Calculated properties

formula  system  theory  remark  lg(k_fwd/s⁻¹) at 200 °C  lg(k_fwd/s⁻¹) at 300 °C  lg(k_fwd/s⁻¹) at 400 °C
reaction Ru(EtCp)(dmpd)* → Ru(CH3C(CH)CHC(CH2)CH3)(EtCp)* + H* on Ru(0001) precovered with 10.1 H per nm²  1.59 nm² cell, dmpd: 2,4-dimethylpentadienyl  harmonic transition-state theory on RPBE//rev-vdW-DF2  the search may have missed a lower arrangement of the layer; may be too fast, as any rise to the separated fragments isn't counted; the reactant is unbound in this method, so this means little  -2.7  0.1  2.0